{"compound": "InGaZnO₄", "space_group": "P2/m, #10", "system": "Hf_{In}–V_{Ga} pair, cation-ordered structure, In site coordinated by 6 O, average distance 2.19 Å, total magnetic moment 3 μB for q = +3 and 2 μB for q = +2", "method": "hybrid DFT (HSE06)", "remark": "the same atoms are lower as another defect; the spin is unsure; the carrier changes its orbital on the way; from an extrapolated curve; such barriers missed their lab check, and real ones can be far lower", "classical electron-capture energy barrier from the crossing of the configuration-coordinate curves, initial charge +3 [eV]": 0.34}